crystal of ZnSe grown at anion share 0.5 and a temperature of 800 °C, with arsenic doping of 10^17 per cm³ by VASP (PBEsol with hybrid band edges) (remark: in holes, at the solubility limit) => log10 of the doping limit in cm⁻³ 10.85
Si: silicon with 3 Si removed, in charge state −2, structure 6f3b2f by our DFT code (PBEsol) => ΔE vs. initial structure -1.47 eV
tetragonal thorium ruthenium silicide ThRuSi3 (space group No. 107), (100) surface by r2SCAN+rVV10 => surface formation energy 1.74 J m-2
cubic F3Mg3N (space group No. 221) by r2SCAN+U, scaled to measurement => r²SCAN+U emission energy E_em of Mn²⁺ 1.88 eV
W2P3 (space group C2/m), (100) surface by RPBE => adsorption energy of atomic hydrogen at the GGA-RPBE level -0.34 eV, adsorption energy of atomic sulfur at the GGA-RPBE level -0.28 eV, hydrogen adsorption energy minus sulfur adsorption energy calculated with the RPBE functional -0.06 eV
cryolite-type AlH6Na3 by r²SCAN => calculated smallest direct gap 3.54 eV
trigonal thallium tungsten oxide Tl2WO4 (space group No. 164) by r2SCAN+rVV10 => average volume per atom 19.2 Å3/atom
orthorhombic strontium cadmium zinc fluoride SrCdZnF6 (space group No. 63) by r²SCAN => formation enthalpy -3.06 eV/atom
CAN-structured SiO2 molecular sieve under 2.5 bar at 300 K by PBE-D3(BJ) => energy with respect to the quartz polymorph 10.4 kJ/mol per T
rhombohedral Sc-Ir-In compound ScIr4In4 (space group No. 166) by LDA => density ρ 13.42 g/cm³, DOS at E_F 0.37 per eV per atom
Ca4AsCl5 (space group C2/m) by r2SCAN+rVV10 => net spin moment 0.00 μB per atom
monoclinic zirconium niobium cobalt arsenide ZrNbCo2As2 (space group No. 11) by r²SCAN => net spin moment 0.17 μB per atom
tetragonal lead europium telluride PbEuTe2 (space group No. 123), face: (0 0 1) by r2SCAN+rVV10, with faces that a learned potential relaxed and DFT didn't => E_form of a 5 nm particle from MLFF-relaxed slabs not re-relaxed in DFT -1.105 eV/atom
orthorhombic magnesium nickel silicide MgNiSi (space group No. 62), (101) surface, ISPIN = 1 by r²SCAN => electron work function 3.59 eV
tetragonal indium tin fluoride InSnF3 (space group No. 129), (001) surface, against: Si by band alignment in G0W0 (on r2SCAN's bands) => G0W0 ionization potential 7.22 eV, EA (G0W0) 2.11 eV, G0W0 conduction band offset at the most stable surface relative to silicon 2.51 eV, G₀W₀ hole barrier Φ_h from Si at the lowest-energy surface 1.28 eV, minimum band offset relative to Si (G0W0) 1.28 eV
orthorhombic Zr-Bi compound ZrBi (space group No. 63), (041) surface by r²SCAN => electron work function 4.15 eV
tetragonal potassium magnesium hydride K3MgH5 (space group No. 123), ion: H, by: vacancy, directions: 1 by r2SCAN (on a learned potential's structures, which DFT didn't relax again where its forces were small, with any size correction from that potential's own relaxations) => H migration energy E_m (vacancy mechanism) 0.23 eV
tetragonal strontium palladium germanide SrPd2Ge2 (space group No. 139) by r2SCAN+rVV10 => net spin moment 0.00 μB per atom
gamma-FeSi2 by r²SCAN => net spin moment 0.00 μB per atom
Gd2Ni2In (space group Cmmm), interstitial H by r²SCAN => binding energy of a single interstitial H atom 0.44 eV, volume occupied by a single inserted H atom 2.5 Å3, change in total magnetic moment of the cell on adding one H atom 0.11 μB
crystal of SnS grown at anion share 1 and a temperature of 550 °C, with sodium doping of 10^19.6 per cm³ by HSE (33% exact exchange) defect energies in mass action => log10 of the free hole concentration p in cm⁻³ 19.64, log10 of the number of compensating elementary charges per cm³ 15.4, chemical potential excess over saturation -0.105 eV
tetragonal manganese gallium germanide MnGaGe (space group No. 129) by r²SCAN => formation enthalpy -0.12 eV/atom
chalcopyrite BCuSe2 (space group No. 122) by r2SCAN+rVV10 => formation enthalpy -0.19 eV/atom
tetragonal neptunium gallium germanide NpGa2Ge (space group No. 123) by r²SCAN => net spin moment 0.00 μB per atom